Computed values

We ran ωB97M-V without VV10//ωB97X-D3(BJ) on gaseous GeHBr2 (name: dibromogermyl radical) and found that its permanent electric dipole moment is 1.59 D. When Co in an interstitial position in wurtzite BeO (at the chemical-potential limit giving the lowest formation energy, Δμ(Co) = 0 eV (elemental reference)) is calculated with r²SCAN with HSE06 band edges (remark: a lower state may be missing; not checked against measurements), the formation energy at the VBM for charge state +1 is 3.40 eV, the formation energy at the VBM for charge state 0 is 9.90 eV, the formation energy at the VBM for charge state -1 is 16.95 eV, the formation energy at the VBM for charge state -2 is 25.76 eV and the defect formation enthalpy with the Fermi energy at midgap is 8.18 eV.